DFT results

Formula, Space group, Case, Functional, Result
Bi4As3Se, Pm, (011) surface, RPBE, surface energy γ 0.13 J m⁻²
Gd8Ta7ReO32, C2, -, HSE, calculated VBM–CBM gap 2.37 eV
KGdO2, R-3m, -, HSE, calculated Eg^dir 5.33 eV; calculated band gap with SOC 5.26 eV
YOCl (yttrium oxychloride), Pmmn, (001) surface plane, r²SCAN, surface energy γ 0.03 J m⁻²